Calculated properties

monoclinic Cs2Ba3Cu2Sb2S10 in #12 by r2SCAN+rVV10 => rms displacement at 298 K (S, a) 0.148 Å, rms displacement at 298 K (S, b) 0.113 Å, rms displacement at 298 K (S, c) 0.120 Å
AgZnF3 in R-3 by r2SCAN meta-GGA => rms displacement at 298 K (Ag, c) 0.138 Å, rms displacement at 298 K (Ag, perpendicular to c) 0.162 Å, rms displacement at 298 K (Zn, c) 0.139 Å, rms displacement at 298 K (Zn, perpendicular to c) 0.120 Å, rms displacement at 298 K (F, c) 0.158 Å, rms displacement at 298 K (F, perpendicular to c) 0.148 Å
orthorhombic lutetium chromite in #62 by r2SCAN+U => rms displacement at 298 K (O, a) 0.068 Å, rms displacement at 298 K (O, b) 0.073 Å, rms displacement at 298 K (O, c) 0.070 Å
monoclinic praseodymium copper sulfide (PrCuS2) in #14 by r2SCAN meta-GGA => rms displacement at 298 K (Pr, a) 0.086 Å, rms displacement at 298 K (Pr, b) 0.077 Å, rms displacement at 298 K (Pr, c) 0.084 Å, rms displacement at 298 K (Cu, a) 0.111 Å, rms displacement at 298 K (Cu, b) 0.132 Å, rms displacement at 298 K (Cu, c) 0.134 Å
AgZnRhF6 in P-31c by r2SCAN meta-GGA => rms displacement at 298 K (Ag, c) 0.110 Å, rms displacement at 298 K (Ag, perpendicular to c) 0.130 Å, rms displacement at 298 K (Zn, c) 0.145 Å, rms displacement at 298 K (Zn, perpendicular to c) 0.103 Å, rms displacement at 298 K (Rh, c) 0.121 Å, rms displacement at 298 K (Rh, perpendicular to c) 0.096 Å
orthorhombic rubidium telluride (Rb2Te2) in #55 by r2SCAN+rVV10 => rms displacement at 298 K (Rb, a) 0.158 Å, rms displacement at 298 K (Rb, b) 0.154 Å, rms displacement at 298 K (Rb, c) 0.163 Å, rms displacement at 298 K (Te, a) 0.159 Å, rms displacement at 298 K (Te, b) 0.147 Å, rms displacement at 298 K (Te, c) 0.134 Å
tetragonal titanium tin oxide (TiSnO4) in #119 by r2SCAN meta-GGA => rms displacement at 298 K (Ti, c) 0.061 Å, rms displacement at 298 K (Ti, perpendicular to c) 0.077 Å, rms displacement at 298 K (Sn, c) 0.063 Å, rms displacement at 298 K (Sn, perpendicular to c) 0.059 Å, rms displacement at 298 K (O, c) 0.072 Å, rms displacement at 298 K (O, perpendicular to c) 0.091 Å
tetragonal copper magnesium tin telluride (Cu2MgSnTe4) in #82 by r2SCAN+rVV10 => rms displacement at 298 K (Te, c) 0.116 Å, rms displacement at 298 K (Te, perpendicular to c) 0.115 Å
trigonal lanthanum rhodium oxide (LaRh2O6) in #162 by r2SCAN meta-GGA => rms displacement at 298 K (La, c) 0.074 Å, rms displacement at 298 K (La, perpendicular to c) 0.098 Å, rms displacement at 298 K (Rh, c) 0.081 Å, rms displacement at 298 K (Rh, perpendicular to c) 0.067 Å, rms displacement at 298 K (O, c) 0.111 Å, rms displacement at 298 K (O, perpendicular to c) 0.094 Å
monoclinic lithium manganese fluoride (Li2MnF5) in #15 by r2SCAN+U => rms displacement at 298 K (Li, a) 0.123 Å, rms displacement at 298 K (Li, b) 0.121 Å, rms displacement at 298 K (Li, c) 0.167 Å, rms displacement at 298 K (Mn, a) 0.095 Å, rms displacement at 298 K (Mn, b) 0.081 Å, rms displacement at 298 K (Mn, c) 0.083 Å
CaZnGe2N4 in I-4 by r2SCAN meta-GGA => rms displacement at 298 K (N, c) 0.089 Å, rms displacement at 298 K (N, perpendicular to c) 0.074 Å
olivine LiInGeO4 by r2SCAN meta-GGA => rms displacement at 298 K (Li, a) 0.169 Å, rms displacement at 298 K (Li, b) 0.141 Å, rms displacement at 298 K (Li, c) 0.120 Å, rms displacement at 298 K (In, a) 0.065 Å, rms displacement at 298 K (In, b) 0.066 Å, rms displacement at 298 K (In, c) 0.069 Å
tetragonal MgTiNi2Bi2 intermetallic in #122 by r2SCAN meta-GGA => rms displacement at 298 K (Bi, c) 0.073 Å, rms displacement at 298 K (Bi, perpendicular to c) 0.072 Å
monoclinic strontium calcium platinum oxide (Sr2CaPtO6) in #14 by r2SCAN meta-GGA => rms displacement at 298 K (Sr, a) 0.095 Å, rms displacement at 298 K (Sr, b) 0.095 Å, rms displacement at 298 K (Sr, c) 0.093 Å, rms displacement at 298 K (Ca, a) 0.074 Å, rms displacement at 298 K (Ca, b) 0.073 Å, rms displacement at 298 K (Ca, c) 0.074 Å
monoclinic lithium silver ruthenium oxide (LiAg3Ru2O6) in #12 by r2SCAN meta-GGA => rms displacement at 298 K (Ru, a) 0.069 Å, rms displacement at 298 K (Ru, b) 0.069 Å, rms displacement at 298 K (Ru, c) 0.064 Å, rms displacement at 298 K (O, a) 0.084 Å, rms displacement at 298 K (O, b) 0.084 Å, rms displacement at 298 K (O, c) 0.078 Å
orthorhombic strontium scandium aluminum oxide (Sr2ScAlO5) in #46 by r2SCAN meta-GGA => rms displacement at 298 K (Al, a) 0.061 Å, rms displacement at 298 K (Al, b) 0.066 Å, rms displacement at 298 K (Al, c) 0.067 Å, rms displacement at 298 K (O, a) 0.088 Å, rms displacement at 298 K (O, b) 0.086 Å, rms displacement at 298 K (O, c) 0.098 Å